## AlB2-type MgB2 (P6/mmm)
RPBE results
remark: not checked against measurements
squared Drude plasma frequency (ħω_p)² along a: 49.9 eV²
squared Drude plasma frequency (ħω_p)² along c: 43.4 eV²